Simulation summary

## Al$_4$HfS$_8$ (space group P2/m)
G0W0 with spin-orbit coupling results
calculated bandgap energy: 1.86 eV